First-principles data

Formula & Method & Calculated largest E_g near the Fermi energy [eV] & Calculated energy gap between occupied and unoccupied states [eV] \\
\hline
scheelite-type barium tungstate & HSE06 hybrid DFT & 6.233 & 6.233 \\